Computed values

MoP [P-6m2], free-standing 1.12 nm thick (10-10) film, 8 atomic layers, unlike faces with the top one P-terminated, with 9.7 O atoms/nm² adsorbed in an ordered layer on the top face; r2SCAN (remark: not checked against measurements); [E(slab + n O) − E(slab) − (n/2) E(O2)]/n without ZPE -2.06 eV
TiSi2 (titanium disilicide) [Fddd, no. 70], isolated 1.24 nm thick (010) slab, with a the shortest axis and c the longest, 18 atomic layers, both faces Si-terminated and cut 0.72 Å above the next Ti layer, with 4.9 O atoms/nm² adsorbed in an ordered layer on the top face; PBEsol on rescaled r2SCAN geometries (remark: not checked against measurements); [E(slab + n O) − E(slab) − (n/2) E(O2)]/n without ZPE -4.05 eV